DFT results

formula, case, theory, result
gaseous Cu(NH3)⁻, "singlet, in loosely held pieces, anion of: amminecopper", ωB97X-D3(BJ), R_Cu–N 3.669 Å
the transition state of the gas-phase protolysis Cu(dmap)2 + CH3OH → Cu(CH3O)(dmap) + Hdmap, "doublet path; Hdmap: 1-dimethylamino-2-propanol, dmap: 1-dimethylamino-2-propoxide", ωB97X-D3(BJ), length of the Cu-N bond being cleaved 2.05 Å; MBO of the breaking Cu–N bond 0.77; length of the H-O bond being cleaved 1.34 Å; MBO of the breaking H–O bond 0.35; distance between the Cu and O atoms of the bond being made 2.15 Å; Cu–O Mayer bond order (forming bond) 0.37